First-principles data

- a-Si3N4 with 4.3 NH2/nm² and 4.3 NH/nm², surface N atom (bonded to H and Si, and to C of the adsorbate; 0.3 Å below the adsorbate-free surface's top heavy atom) beside reacted W(CO)6 (inserted into a surface Si-N bond), surface coverage 0.86 nm⁻²: r2SCAN+rVV10 (remark: one small patch, and a learned potential made the glass; the surface is metastable, as it has a lower form; other products may be lower) bond length N-H 1.01 Å, bond length N-Si 1.79 Å, bond length N-C (to the adsorbate) 1.33 Å
- amorphous HfO2 with a surface OH density of 6.7 nm⁻², N atom (in C11H24HfN3; bonded to H, 2 C and Hf; donating an H bond to O) of reacted HfCp(NMe2)3 (split into C9H17HfN2 (on O) and C2H7N (with H from the slab, with no bond to the surface)), surface coverage 0.84 nm⁻²: r2SCAN+rVV10 (remark: one small patch, and a learned potential made the glass; other products may be lower) bond length N-H 1.02 Å, bond length N-C 1.47 Å, bond length N-Hf 2.61 Å, hydrogen-bond length from H to its acceptor (donated to O) 2.26 Å, height above the adsorbate-free surface's top heavy atom -0.5 Å
- F/a-Al2O3 at 7.2 F atoms nm⁻², N atom (bonded to H and 2 C, and to Al of the surface) of intact adsorbed HNMe2, surface coverage 0.90 nm⁻²: r2SCAN+rVV10 (remark: one small patch, and a learned potential made the glass; the surface is metastable, as it has a lower form) bond length N-H 1.02 Å, shortest bond length N-C 1.48 Å, longest bond length N-C 1.49 Å, bond length N-Al (to the surface) 2.01 Å, height above the adsorbate-free surface's top heavy atom 0.3 Å
- bare Ru(0001), N atom (in C8H20N2Si; bonded to H, C and Si) of reacted SiH2(NHtBu)2 (split into C8H21N2Si (on Ru) and H (on Ru)), coverage 0.63 per nm²: r2SCAN+rVV10 (remark: other products may be lower) bond length N-H 1.02 Å, bond length N-C 1.48 Å, bond length N-Si 1.73 Å, height above the adsorbate-free surface's top heavy atom 3.4 Å
- Mo(110) (clean surface), N atom (in NH2; bonded to 2 H, and to 2 Mo of the surface) of the adsorbed product of the step NH3 → NH2* + H* (NH3 dissociates at a bond to H), surface coverage 0.89 nm⁻²: r2SCAN+rVV10 (remark: the product may have lower forms) bond length N-H 1.02 Å, shortest bond length N-Mo (to the surface) 2.16 Å, longest bond length N-Mo (to the surface) 2.17 Å, height above the adsorbate-free surface's top heavy atom 1.8 Å
- (101) facet of SiO2 in the α-cristobalite phase capped with 4.9 NH2 per nm², surface N atom (bonded to 2 H and Si, and to Hf of the adsorbate; 0.1 Å below the adsorbate-free surface's top heavy atom; one of 2 alike) beside the adsorbed product of the step N-H* + HfCl4 → N-HfCl3* + HCl, surface coverage 0.61 nm⁻²: r2SCAN+rVV10 (remark: one of several forms of this termination; the surface is metastable, as it has a lower form; the product may have lower forms) bond length N-H 1.02 Å, bond length N-Si 1.74 Å, bond length N-Hf (to the adsorbate) 2.52 Å
- TiN(111), with a full layer of NH in the places of the next N, surface N atom (bonded to H and 3 Ti, and to Ti of the adsorbate; 0.1 Å above the adsorbate-free surface's top heavy atom; one of 2 alike) beside the adsorbed product of the step N-H* + TiCl4 → N-TiCl3* + HCl, coverage 1.08 per nm²: r2SCAN+rVV10 (remark: an idealized termination; the product may have lower forms) bond length N-H 1.02 Å, shortest bond length N-Ti 2.06 Å, longest bond length N-Ti 2.15 Å, bond length N-Ti (to the adsorbate) 2.21 Å
- Ir(111), with a quarter layer of O in fcc hollows (2×2), N atom (bonded to H and 2 Si; donating an H bond to O) of intact adsorbed SiMe3(NHSiMe3), coverage 0.98 per nm²: r2SCAN+rVV10 bond length N-H 1.02 Å, shortest bond length N-Si 1.72 Å, longest bond length N-Si 1.74 Å, hydrogen-bond length from H to its acceptor (donated to O) 2.08 Å, height above the adsorbate-free surface's top heavy atom 2.7 Å
- bare CoSi2(111), ending in a Si-Co-Si trilayer, N atom (bonded to 2 H and C, and to Si of the surface) of intact adsorbed aniline, coverage 0.91 per nm²: r2SCAN+rVV10 bond length N-H 1.02 Å, bond length N-C 1.45 Å, bond length N-Si (to the surface) 1.99 Å, height above the adsorbate-free surface's top heavy atom 1.9 Å